Formula	Case	Functional	Remark	Result
underdense amorphous InGaZnO₄ of density 4.75 g/cm³	O atom (bonded to 2 Ga and 1 Zn; 2.94 Å from the defect) at interstitial H (charge -1; as H on metal; nearest metals Ga at 1.7 Å, Zn at 1.7 Å, Zn at 3.4 Å, In at 3.6 Å and Zn at 3.6 Å)	r2SCAN	such values missed their lab check; a learned potential made the glass; usually not the lowest form at this charge; the sign means little, as η is near 1	quadrupole coupling C_Q of ¹⁷O -4.46 MHz; field-gradient asymmetry η 1
a-SiO₂ (4.1 OH/nm²)	O atom (in C7H9O2Si; bonded to C and Si) of the adsorbed product of the step O-SiPh(OMe)2* + H2O → O-SiPh(OH)(OMe)* + MeOH (earlier: SiPh(OMe)3 binds at O-H and loses OMe as MeOH), 0.69 nm⁻² coverage	PBEsol ΔSCF on r²SCAN+rVV10 geometries	not checked against measurements; one small patch, and a learned potential made the glass; the surface is metastable, as it has a lower form; the product may have lower forms	core-level O 1s binding-energy shift (relative to O bonded to C and Si in gaseous SiPh(OMe)3) 0.36 eV